Computed values

At the r2SCAN+rVV10 level, trigonal In2Sb2Te5 (space group P-3m1) (species: O2) shows an energy liberated on incorporation of O2 of 5.41 eV per molecule and an O2 mass uptake (step 1) of 1.4 %.
According to r2SCAN, monoclinic Lu4B3C4 (space group C2/m) (species: O2) has an energy liberated on incorporation of O2 of 11.11 eV per molecule and an O2 mass uptake (step 1) of 7.7 %.